compound & functional & remark & result \\
\hline
Nb monomer on Cu(110) & transition-state theory on RPBE with r2SCAN+rVV10's prefactor & the same calculation in r2SCAN+rVV10 missed its lab check on barriers; the adatom is metastable, as it's lower once it enters or rearranges the surface; functionals disagree on its spin; the prefactor is assumed, and may be tenfold off & exchange rate per path with a surface atom at 25 °C 2.8e+10 s⁻¹; exchange rate per path with a surface atom at 100 °C 6.5e+10 s⁻¹ \\
In monomer on Au(100) & transition-state theory on PBEsol with r2SCAN+rVV10's prefactor & the same calculation in r2SCAN+rVV10 missed its lab check on barriers; the prefactor is assumed, and may be tenfold off & exchange rate per path with a surface atom at 25 °C 3.9e+06 s⁻¹; exchange rate per path with a surface atom at 100 °C 5.8e+07 s⁻¹; exchange rate per path with a surface atom at 250 °C 1.3e+09 s⁻¹; exchange rate per path with a surface atom at 400 °C 6.9e+09 s⁻¹ \\
isolated Co adatom on Ta(110) with 25% Si in the top layer & transition-state theory on RPBE with r2SCAN+rVV10's prefactor & not checked against measurements; the adatom is metastable, as it's lower once it enters or rearranges the surface; probably depends on the cell's size; the added element's arrangement is assumed; the prefactor is assumed, and may be tenfold off & exchange rate per path with a surface atom at 25 °C 25000 s⁻¹; exchange rate per path with a surface atom at 100 °C 1.3e+06 s⁻¹; exchange rate per path with a surface atom at 250 °C 1.1e+08 s⁻¹; exchange rate per path with a surface atom at 400 °C 1.3e+09 s⁻¹ \\
isolated W adatom on Mo(110) with 25% Mg in the top layer & transition-state theory on RPBE with r2SCAN+rVV10's prefactor & not checked against measurements; the added element's arrangement is assumed; the prefactor is assumed, and may be tenfold off & exchange rate per path with a surface atom at 25 °C 2.2e-22 s⁻¹; exchange rate per path with a surface atom at 100 °C 1.9e-15 s⁻¹; exchange rate per path with a surface atom at 250 °C 1.4e-07 s⁻¹; exchange rate per path with a surface atom at 400 °C 0.0034 s⁻¹ \\